First-principles data

an adatom of Ti on free-standing monolayer InSe
functional: hybrid DFT (HSE06)
remark: such sites, shapes and spins missed their lab check
nearest-neighbor Ti–Se distance in charge state -1: 2.31 Å
q_Bader(Ti), charge state -1: 1.30 e

wurtzite cadmium selenide, point defect Ti_i
functional: r2SCAN+rVV10
shortest Ti–Se bond length, q = +3: 2.49 Å
shortest Ti–Se bond length, q = +2: 2.81 Å

monoclinic As2Se3 (P21/c), Ti on As's site, on the 4e site with 3 Se neighbours at a mean 2.42 Å
functional: r2SCAN+rVV10
remark: this charge state isn't settled
shortest Ti–Se bond length, q = -3: 2.50 Å
distance of the Ti atom from the lattice site, charge -3: 0.80 Å